{"compound": "monoclinic Ga2Mg3La (311) surface", "space_group": "C2/m", "method": "r²SCAN", "work function φ [eV]": 3.9}
{"compound": "Sc2AlSi2", "space_group": "P4/mbm", "system": "(201) surface", "method": "r²SCAN", "work function φ [eV]": 4.0}
{"compound": "cubic Al2Sc6N (110) surface", "space_group": "Fm-3m", "method": "r²SCAN", "work function φ [eV]": 3.4}
{"compound": "monoclinic IrMg3La (011) surface", "space_group": "P2_1/m", "method": "r²SCAN", "work function φ [eV]": 3.0}
{"compound": "orthorhombic ZnCa6Li2 (001) surface", "space_group": "Fmmm", "method": "r²SCAN", "work function φ [eV]": 3.0}
{"compound": "Sr5Rh14B10", "space_group": "Fmmm", "system": "(010) surface", "method": "r²SCAN", "work function φ [eV]": 3.0}
{"compound": "AlB2-type MgB2 (11-22) surface", "space_group": "P6/mmm", "method": "PBEsol", "work function φ [eV]": 3.9}
{"compound": "KCuZrTe3", "space_group": "Cmcm", "system": "(010) surface", "method": "r²SCAN", "work function φ [eV]": 2.0}
{"compound": "tetragonal Ni4HfAs2 (201) surface", "space_group": "P4_2/mnm", "system": "non-spin-polarized", "method": "r²SCAN", "work function φ [eV]": 4.5}
{"compound": "antiperovskite Nd3InN", "space_group": "Pm-3m", "system": "(110) surface", "method": "r²SCAN", "work function φ [eV]": 2.3}
{"compound": "hexagonal Ru3YB2 (20-21) surface", "space_group": "P6/mmm", "method": "r²SCAN", "work function φ [eV]": 3.9}
{"compound": "Mn4Al11", "space_group": "P-1", "system": "(01-1) surface", "method": "r²SCAN", "work function φ [eV]": 4.4}
{"compound": "tetragonal Pt4Si (112) surface", "space_group": "P4/nmm", "method": "r²SCAN", "work function φ [eV]": 5.4}
{"compound": "orthorhombic InLa2O (010) surface", "space_group": "Cmcm", "method": "r²SCAN", "work function φ [eV]": 2.5}
{"compound": "tetragonal AuSmSb2 (111) surface", "space_group": "P4/nmm", "method": "r²SCAN", "work function φ [eV]": 4.3}
{"compound": "cubic AlPd (201) surface", "space_group": "P2_13", "method": "r²SCAN", "work function φ [eV]": 4.8}
{"compound": "orthorhombic Sn4Ru (041) surface", "space_group": "Ccce", "method": "PBEsol", "work function φ [eV]": 4.2}
{"compound": "Hf3MoZn2", "space_group": "P-3m1", "system": "(12-32) surface", "method": "r²SCAN", "work function φ [eV]": 3.7}
{"compound": "tetragonal Zr5Si3 (411) surface", "space_group": "I4/mcm", "method": "r²SCAN", "work function φ [eV]": 3.7}
{"compound": "orthorhombic Zn4Ca2Sr (112) surface", "space_group": "Immm", "method": "r²SCAN", "work function φ [eV]": 3.1}
{"compound": "orthorhombic Co2Y3Ge7 (100) surface", "space_group": "Cmmm", "system": "non-spin-polarized", "method": "r²SCAN", "work function φ [eV]": 4.1}
{"compound": "orthorhombic In2MgSr (211) surface", "space_group": "Pnma", "method": "r2SCAN+rVV10", "work function φ [eV]": 3.6}
{"compound": "orthorhombic PtHo (010) surface", "space_group": "Cmcm", "method": "r²SCAN", "work function φ [eV]": 3.1}
{"compound": "Mg3CuGa3", "space_group": "C2/m", "system": "(113) surface", "method": "r²SCAN", "work function φ [eV]": 4.1}
{"compound": "tetragonal Al2Ga2La (114) surface", "space_group": "I4/mmm", "method": "r²SCAN", "work function φ [eV]": 3.6}
{"compound": "orthorhombic Sc4As3Se (201) surface", "space_group": "Cmmm", "method": "r²SCAN", "work function φ [eV]": 3.7}
{"compound": "PdAg5", "space_group": "Cmmm", "system": "(010) surface", "method": "r²SCAN", "work function φ [eV]": 4.3}
{"compound": "Hf2N", "space_group": "Pnnm", "system": "(120) surface", "method": "r²SCAN", "work function φ [eV]": 3.9}
{"compound": "cubic MoTa2Ti (110) surface", "space_group": "F-43m", "method": "r²SCAN", "work function φ [eV]": 4.6}
{"compound": "Ti3N2", "space_group": "R-3c", "system": "(11-26) surface", "method": "PBEsol", "work function φ [eV]": 3.3}
{"compound": "cubic Ga2Ti6O (111) surface", "space_group": "Fm-3m", "method": "r²SCAN", "work function φ [eV]": 4.3}
{"compound": "orthorhombic Cu2LaSb2 (131) surface", "space_group": "Cmcm", "method": "r2SCAN+rVV10", "work function φ [eV]": 3.9}